compound, space group, method, volume-specific absorption cross-section σ_abs/V of a small sphere in H₂O (400–700 nm) [μm²/μm³], volume-specific absorption cross-section σ_abs/V of a small sphere in H₂O (700–1350 nm) [μm²/μm³]
trigonal Mn2CuO6, #162, r2SCAN+U+rVV10, 12, 11
rhombohedral Ga3Co3Ge, #166, r2SCAN, 22, 7.5
tetragonal InScY2, #123, r2SCAN, 25, 5.1
cubic AlCrMn2, #225, r2SCAN, 13, 5.9